Computed values

Within HSE06-D3(BJ)//r2SCAN+rVV10, the etch step (*Ge)2GeF2 + Cl2(g) → (*Ge)GeClF2 + *GeCl (Cl2 breaking the Ge-Ge back bond; once the site has reacted with 1 F2) on Ge(111), with one F on each top Ge atom (1.25 nm² cell) (remark: r2SCAN+rVV10 missed its lab check on barriers; a lower path may exist; an adsorbed atom starts beneath the surface; other bonds change too) is found to have a barrier height for the reverse reaction of 2.22 eV.
a silicon dangling bond back-bonded to three silicon atoms near the interface of HfSiO4 with Si(001) (0.5 Å into the Si from interface 2, the lower (001) face of Si against HfSiO4, total charge 0, reaction: Si-Cl + H2O → Si-OH + HCl) was studied in DFT-r2SCAN (remark: one path at one site in one model; the climb out of an intermediate well exceeds this barrier; more than one step, with one saddle converged; not checked against measurements), where its backward barrier equals 0.09 eV.
The etch step *AlF + HF(g) → *AlF-F + H (on 1 N) (HF splitting its H-F bond) on AlN(0001), with three F for every four top Al atoms (at a site with one Al that starts bonded to F at 1.67, N at 1.91, N at 1.93 and N at 1.93 Å, 1.00 nm² cell) was studied in HSE06-D3(BJ)//r2SCAN+rVV10 (remark: not checked against measurements; a higher saddle may lie on the way; the polar slab has an unscreened field; the saddle covers only a later part of the step; the saddle covers only part of the step), where its backward barrier equals 0.81 eV.
Within RPBE, a regular Si-N bond near the interface of nitrided SiO2 on the polar faces of 4H-SiC (0.3 Å into the amorphous SiO2 from interface 1, the Si face, (0001), of 4H-SiC against nitrided SiO2, total charge 0, reaction: Si-N + HF → Si-F + H-N) (remark: one path at one site in one model; an end point may not be fully relaxed; more than one step, with one saddle converged; not checked against measurements) is found to have a backward barrier of 0.63 eV.
The reaction NH3(g) + CH3* → NH2* + CH4(g) (exchange with a surface group; the molecule's H atom bonds to the surface group's C atom, and the rest of the molecule stays on the surface) at a surface Ga atom on Al0.25Ga0.75N (10-10) surface, otherwise clean (N-H at a neighbouring site, 1.29 nm² periodic surface cell) was studied in RPBE//r2SCAN+rVV10 (remark: not checked against measurements; a higher saddle may lie on the way; one random arrangement of the alloy; the barrier may be largely the molecule's release from another site; the saddle covers only a later part of the step; the saddle covers only part of the step), where its energy barrier of the reverse surface reaction, from adsorbed products equals 0.74 eV.
The etch step ClF3(g) → ClF2 (on a further N) + F (on the site's own Si), with none of the surface's bonds parted (the first reaction of ClF3 near the Si-N back bond of (*N)SiF3; once the site has reacted with 2 HF) on amorphous Si3N4 with F and NH surface densities of 4.3 and 4.3 nm⁻², respectively (initial-state d(Si–F) = 1.57, 1.58, 1.58 Å, d(Si–N) = 1.67 Å, 1.16 nm² surface cell) was studied in r2SCAN+rVV10 (remark: this method missed its lab check on barriers; another bond may react more easily; its edge-sharing tetrahedra may be unusually reactive; one patch of a glass that a learned potential made; one site of one small amorphous model; the product is barely a minimum; the surface is metastable, as it has a lower form), where its backward barrier equals 0.01 eV.
The etch step (*Si)Si(OH)3 + H2O(g) + NH3(g) → *SiH + NH3(g) + Si(OH)4(g) (H2O breaking the last Si-Si back bond, with NH3 as the proton's relay; once the site has reacted with 2 H2O) on slab of Si(110) whose top-layer atoms are each capped with one H (supercell cross-section 1.25 nm²) was studied in rev-vdW-DF2//r2SCAN+rVV10 (remark: r2SCAN+rVV10 missed its lab check on barriers; a higher saddle may lie on the way; may include the relief of strain in an etched pit; the saddle covers only a later part of the step; the saddle covers only part of the step), where its backward activation energy E_a,b (adsorbed products as reference) equals 2.16 eV.
Within HSE06-D3(BJ)//r2SCAN+rVV10, the etch step *ZnF2 + *O + HF(g) + H2O(g) → *ZnF2-F + *O-H + H2O(g), where F is shared with Zn and Zn (HF splitting its H-F bond over ZnF2 and O, with H2O as the proton's relay) on fluorinated wurtzite ZnO(0001), with 5.6 bridging F per nm² (1.08 nm^2 surface supercell) (remark: not checked against measurements; a higher saddle may lie on the way; other bonds change too; the barrier may be largely the molecule's release from another site; the polar slab has an unscreened field; the product isn't quite the equation's) is found to have a transition-state energy relative to the adsorbed products of 1.16 eV.
a Ga dangling bond (backed by three N) near the interface of SiO2 on the polar faces of Al0.25Ga0.75N (0.6 Å into the Al0.25Ga0.75N from interface 1, the metal face, (0001), of Al0.25Ga0.75N against SiO2, total charge 0, reaction: among the atoms of Ga-H + HF, a step that breaks Ga-H and F-H and forms Al-F and H-H) was studied in r2SCAN+rVV10 (remark: one path at one site in one model; a more direct path may be much lower; an end point may not be fully relaxed; not checked against measurements), where its backward barrier equals 0.69 eV.
a near-interface Al-O bond (regular, non-defective) in the Al2O3/Si(001) stack (1.8 Å into the amorphous Al2O3 from interface 1, the upper (001) face of Si against Al2O3, total charge 0, reaction: Al-O + H2O → Al-OH + H-O) was studied in DFT-HSE06 (remark: one path at one site in one model; an end point may not be fully relaxed; more than one step, with one saddle converged; not checked against measurements), where its backward barrier equals 0.82 eV.
oxygen vacancy near the a-Al2O3/a-SiO2 interface (0.9 Å into the amorphous SiO2 from interface 1, total charge 0, reaction: Si-Si + H2O → Si-OH + H-Si) was studied in RPBE (remark: one path at one site in one model; an end point may not be fully relaxed; more than one step, with one saddle converged; the path dips below its end; the products have a lower arrangement; not checked against measurements), where its backward barrier equals 0.98 eV.
a Ge dangling bond back-bonded to three O atoms near the GeO2/Ge(001) interface (3.7 Å into the amorphous GeO2 from interface 2, total charge 0, reaction: Ge-H + NH3 → Ge-NH2 + H2) was studied in r2SCAN+rVV10 (remark: one path at one site in one model; the bonds that change differ from those named; more than one step, with one saddle converged; the products have a lower arrangement; not checked against measurements), where its backward barrier equals 0.97 eV.